compound & space group & system & experiment & functional & remark & result \\
\hline
ordered Sn$_{1.5}$Si$_{5.5}$C & No. 156 & Ge on the Sn site (site 1 of 3), sublattice concentration 1/9 & - & r²SCAN+SOC & - & mean density of states in a window of roughly ±0.4 eV centred on E$_{F}$ 0.087 states/eV per atom \\
Y3Cu & P4/mmm & Au substituting for Cu, 12.5% Au & - & r²SCAN+SOC & - & mean density of states in a window of roughly ±0.4 eV centred on E$_{F}$ 1.261 states/eV per atom \\
Ta6Mo & R-3m & Zr substituting for Ta (next to 3 Mo and 11 Ta), 1 in 24 & - & rev-vdW-DF2 & - & mean density of states in a window of roughly ±0.4 eV centred on E$_{F}$ 1.209 states/eV per atom \\
Cu$_{6}$BiO$_{8}$ & No. 225 & neutral C interstitial defect, 30-atom simulation cell & - & AM05 & - & mean density of states in a window of roughly ±0.4 eV centred on E$_{F}$ 0.484 states/eV per atom \\
In4GaTe3Se2 & R-3m & (11-20) surface, 6.3 Å film & - & r²SCAN & - & average nearest-neighbour interatomic distance 2.797 Å; vertical distance between the film's topmost and bottommost nuclei 4.939 Å; shortest interatomic contact 2.591 Å \\
ordered VCl$_{1.5}$Br$_{1.5}$ & No. 189 & Mn on the vanadium site, sublattice concentration 1/6 & - & r²SCAN+D3(BJ) & - & mean density of states in a window of roughly ±0.4 eV centred on E$_{F}$ 0.513 states/eV per atom; spin polarisation near the Fermi level 99.96 %; total spin moment m$_{s}$ of the cell 14 μ_B; largest on-site spin moment 4.213 μ_B \\
Ni2B & Fm-3m & (111) surface, 8.3 Å film & - & r²SCAN & - & average nearest-neighbour interatomic distance 2.077 Å; vertical distance between the film's topmost and bottommost nuclei 6.829 Å; shortest interatomic contact 2.076 Å \\
PtN$_{2}$ & No. 205 & Sn on the Pt site, sublattice concentration 1/8 & - & HSE06 & doubtful: it includes the strain energy of another functional's geometry & energy of substitution 0.65 eV \\
Rh2PtCuAl8 & C222 & - & - & r²SCAN+rVV10 & - & mean density of states in a window of roughly ±0.4 eV centred on E$_{F}$ 0.374 states/eV per atom \\
Sr$_{6}$RhGa$_{2}$ & No. 157 & In on the Ga site, sublattice concentration 1/6 & - & r²SCAN & - & mean density of states in a window of roughly ±0.4 eV centred on E$_{F}$ 0.677 states/eV per atom \\
Ba$_{6}$GaSb$_{2}$ & No. 157 & neutral H interstitial defect, supercell size: 27 atoms, reference: pure elements & - & optPBE-vdW & doubtful: it includes the strain energy of another functional's geometry & ΔE$_{f}$ -0.88 eV \\
PdNi$_{3}$Se$_{6}$ & No. 146 & neutral Pd interstitial, supercell size: 30 atoms, reference: pure elements & - & LDA & doubtful: it includes the strain energy of another functional's geometry & ΔE$_{f}$ -0.26 eV \\
Ca2Pt2Ge & Fdd2 & - & - & r²SCAN-L & - & mean density of states in a window of roughly ±0.4 eV centred on E$_{F}$ 0.393 states/eV per atom \\
PoS & No. 1 & neutral Po-site vacancy (1-fold site), 24-atom simulation cell & - & HSE06 & - & calculated max. energy gap near E$_{F}$ 0.538 eV; calculated E$_{gap}$ (HOMO-LUMO) 0.000 eV \\
L12 Pt$_{3}$Ag & No. 221 & - & - & HSE06 & - & mean density of states in a window of roughly ±0.4 eV centred on E$_{F}$ 0.651 states/eV per atom \\
CoAg$_{3}$Ti$_{2}$Al$_{2}$ & No. 21 & - & - & PBEsol & - & volume 15.2 Å³/atom \\
Ni5Cu4 & I4/mmm & - & - & MEAM (force field) & - & elastic constant C$_{44}$ 107.5 GPa; Poisson's ratio (Voigt–Reuss–Hill average) 0.309; polycrystalline longitudinal elastic wave velocity v$_{l}$ 5.436 km s⁻¹; transverse elastic wave velocity in the polycrystal 2.859 km s⁻¹; Debye temperature (elastic) 424.2 K \\
(10-10) LaPd$_{2}$Ga surface & No. 166 & 7.6 Å slab & - & HSE06 & - & work function Φ 3.16 eV \\
Cd$_{3}$ZnSe$_{2}$Te$_{2}$ & No. 6 & neutral Cd-site vacancy (site 3 of 3), 32-atom simulation cell & - & r²SCAN+D3(BJ)-ATM & doubtful: the moment doesn't fit the electron count, so bands are partly filled on this k-mesh & total spin moment m$_{s}$ of the cell 1.107 μ_B; largest on-site spin moment 0.169 μ_B \\
MnRuBi$_{4}$ & No. 10 & - & - & PBEsol & - & enthalpy of formation 0.18 eV/atom \\
L21 Co$_{2}$MnGa & - & - & ordered moment = 3 μB (L21, for Mn) & MS-B86bl & - & mean density of states in a window of roughly ±0.4 eV centred on E$_{F}$ 0.642 states/eV per atom; spin polarisation near the Fermi level 48.80 %; largest on-site spin moment 2.750 μ_B \\
L21 MnRh$_{2}$Al & - & - & - & r²SCAN & - & magnetization M 1.06 μB per atom \\
Rb$_{8}$Na$_{4}$Bi$_{3}$As & No. 44 & - & - & r²SCAN & - & polycrystalline longitudinal elastic wave velocity v$_{l}$ 2.515 km s⁻¹; transverse elastic wave velocity in the polycrystal 1.455 km s⁻¹; Debye temperature (elastic) 138.7 K \\
(101) ordered Sn$_{0.2}$Ge$_{0.8}$ surface & No. 88 & H-terminated 9.9 Å slab & - & rMS-RPBEl & - & ionization energy 4.54 eV \\
(100) SrGaN surface & No. 129 & 9.4 Å slab & - & r²SCAN & - & γ$_{surf}$ 1.02 J m-2 \\
Ni$_{3}$Sn$_{2}$Sb$_{2}$ & No. 8 & - & - & MACE-MPA-0 (machine-learned potential) & - & compression modulus 98 GPa \\
(101) Zr$_{2}$Ir surface & No. 140 & 4.3 Å slab & - & r²SCAN & - & average nearest-neighbour interatomic distance 2.593 Å; vertical distance between the film's topmost and bottommost nuclei 2.670 Å; shortest interatomic contact 2.527 Å \\
PtTe & - & (101) surface slab, film thickness ~14 Å & - & HSE06 & - & ionization energy 5.04 eV \\
Ca$_{2}$IrPt$_{3}$Si$_{4}$ & No. 115 & neutral Si-site vacancy (site 2 of 3), 30-atom simulation cell & - & r²SCAN & - & mean density of states in a window of roughly ±0.4 eV centred on E$_{F}$ 0.385 states/eV per atom \\
In$_{2}$Al$_{3}$P$_{3}$Sb$_{2}$ & No. 160 & - & - & PET-OMAD-S (machine-learned potential) & - & elastic constant C$_{44}$ 24.86 GPa; Poisson's ratio (Voigt–Reuss–Hill average) 0.307; empirically predicted hardness H$_{V}$ 4.053 GPa; polycrystalline longitudinal elastic wave velocity v$_{l}$ 4.792 km s⁻¹; transverse elastic wave velocity in the polycrystal 2.527 km s⁻¹; Debye temperature (elastic) 285.6 K \\
(110) ordered Ta$_{0.6}$Nb$_{0.4}$W surface & No. 10 & 4.7 Å slab & - & PBEsol & - & γ$_{surf}$ 3.40 J m-2 \\
(11-20) Sc$_{5}$C surface & No. 166 & 4.9 Å slab & - & PBEsol & - & work function Φ 3.16 eV \\